First-principles data

Compound  Space group  Method  Result
Y3Sc2Sn3  P63/mcm  r2SCAN  electric field gradient (EFG) V_zz at yttrium nuclei -2.79 ×10²¹ V/m²; electric field gradient asymmetry η at the yttrium nucleus 0.35; electric field gradient (EFG) V_zz at scandium nuclei -0.84 ×10²¹ V/m²; electric field gradient asymmetry η at the scandium nucleus 0.00; absolute value of eQV_zz/h at the scandium nucleus 4.47 MHz; Sc NQR frequency ν_NQR (highest line) 0.958 MHz
BaInSn3  Cmcm  r2SCAN  R(450 nm) 64 %; R(550 nm) 60 %; R(633 nm) 60 %; R(650 nm) 59 %
demicheleite-(Cl) (BiSCl)  Pnma, orthorhombic  r²SCAN shifted to the HSE06 gap with spin–orbit coupling  index of refraction along a at a wavelength of 589 nm 2.90; n_b(589 nm) 3.31; refractive index at 589 nm for light polarized along c 3.15
SrRuF6  C2, monoclinic  r2SCAN  average Bader charge of Sr 1.77 e; average Bader charge of Ru 2.22 e; average Bader charge of F -0.67 e
ZrV6Sn4  R-3m, rhombohedral  r2SCAN  electric field gradient (EFG) V_zz at zirconium nuclei -5.01 ×10²¹ V/m²; electric field gradient asymmetry η at the zirconium nucleus 0.03; absolute value of eQV_zz/h at the zirconium nucleus 21.3 MHz; Zr NQR frequency ν_NQR (highest line) 6.39 MHz; electric field gradient (EFG) V_zz at vanadium nuclei -5.37 ×10²¹ V/m²; electric field gradient asymmetry η at the vanadium nucleus 0.29
NbCuZnIn  Pmmm, orthorhombic  r2SCAN  bulk modulus 134 GPa
Rb2AlPu3O12  R-3m  r²SCAN shifted to the HSE06 gap  refractive index n (λ → ∞) 2.18; ε_∞ 4.76; refractive index at 589 nm 2.44; birefringence in the long-wavelength limit 0.188; birefringence at a wavelength of 589 nm 0.487; photon energy at which the direct absorption coefficient reaches 1 μm⁻¹ 2.39 eV
CuAsTe2  Pnma  r²SCAN+rVV10  E_f 0.00 eV/atom